Computed values

CdC4N2H14Cl4 (space group P21/c) was studied in r²SCAN+D4, where its bulk elastic modulus equals 21 GPa.

Ba₁₆Zn₈OsW₇O₄₈ (space group Fm-3m) was studied in DFT (r2SCAN), where its ρ equals 7.69 g cm⁻³, its formation energy ΔEcp relative to the most competing phases equals 0 meV atom⁻¹ and its cohesive energy equals 5.69 eV atom⁻¹.

CsVN2 (space group Fd-3m) was studied in DFT (r2SCAN), where its ρ equals 4.89 g cm⁻³, its formation energy ΔEcp relative to the most competing phases equals -198 meV atom⁻¹ and its cohesive energy equals 4.70 eV atom⁻¹.

Within DFT (r2SCAN), Ca₂Pd₁₀H (space group Cmm2) is found to have an enthalpy of formation of -0.35 eV atom⁻¹.

Sb₂Te₂S (space group R-3m) was studied in r²SCAN+rVV10, where its vacuum potential step across an isolated monolayer equals 0.00 eV.

Within r²SCAN+rVV10, Bi7OsSb24S48 (space group P1) is found to have an enthalpy of formation of -0.30 eV atom⁻¹.

Ag₈BiCd₁₆Al₇S₃₂ (space group I-42m) was studied in r²SCANh, where its cell volume per atom equals 23.6 Å^3/atom.

Within r²SCAN, by a search for non-collinear orders, Fe₂MnAl (space group I4/mmm) is found to have a net magnetic moment (non-collinear calculation) of 0.00 μB per formula unit.

Within HSE06+D3, orthorhombic SiS2 (space group Ibam) is found to have a theoretical lowest direct bandgap of 4.24 eV, a ρ of 2.20 g cm⁻³ and a formation energy ΔEcp relative to the most competing phases of 9 meV atom⁻¹. As measured, it has a density of 2.04 g/cm³ (orthorhombic).

ScAsO₃ (space group R3m) was studied in hybrid DFT (HSE06), where its enthalpy of formation equals -2.44 eV atom⁻¹.

Within DFT (r2SCAN), SrB₂S₄(120) surface (space group P2₁/c) is found to have an E_surf of 0.31 J/m².

CaCu₂Zn₃ (space group P6/mmm) was studied in r²SCAN+rVV10, where its ρ equals 6.35 g cm⁻³, its formation energy ΔEcp relative to the most competing phases equals -11 meV atom⁻¹, its cohesive energy equals 2.82 eV atom⁻¹ and its density of states at the Fermi level equals 0.39 per eV per atom.

Within DFT (r2SCAN), the (031) surface of HfTaRe (space group Imma) is found to have an E_surf of 3.16 J/m².

zinc-blende GaBi(110) surface was studied in DFT (r2SCAN), where its H adsorption energy (r2SCAN) equals 0.59 eV.

Within DFT (PBEsol), ZrNb₅C₅ (space group C2/m) is found to have an enthalpy of formation of -0.68 eV atom⁻¹.

A beryllium interstitial (Beᵢ) in Ti₄Ge₃Si (space group P2₁/m) was studied in DFT (r2SCAN), where its Eb of one added Be atom equals -1.81 eV, its ΔV on adding one Be atom equals 8.5 Å³ and its change in total cell magnetisation on addition of one beryllium atom equals 0.00 μ_B.

Nd₅Si₃C(0001) surface (space group P6₃/mcm) was studied in DFT (r2SCAN), where its electron work function equals 2.34 eV.

MgZrNiZn3 (space group R3m) was studied in DFT (r2SCAN), where its theoretical E_gap equals 0.00 eV.

Cd₂Ga₂Se₅(100) surface (space group P2₁) was studied in r²SCAN+rVV10, where its E_surf equals 0.38 J/m².

An isolated Cu solute atom in Hf₃VMn₈ (space group P3m1) was studied in DFT (r2SCAN), where its dilute heat of solution of Cu equals 0.09 eV, its ΔH_sol(Cu) at saturation equals 0.37 eV, its lattice volume change per dissolved copper atom equals -0.3 Å³ and its change in heat of solution ΔH_sol on going from the elemental reference to saturation equals 0.28 eV.

Within r²SCAN+rVV10, Sm₂Cd₃Sn₃(011) surface (space group Pmmm) is found to have an electron work function of 4.00 eV.

Within hybrid DFT (HSE06), Ba₂BiInS₅ (space group Cmc2₁) is found to have an enthalpy of formation of -1.39 eV atom⁻¹.

BaZnO₂ (space group Cmcm) was studied in hybrid DFT (HSE06), where its theoretical E_gap equals 3.86 eV.

B2 SmZn(110) surface was studied in DFT (r2SCAN), where its E_surf equals 1.01 J/m².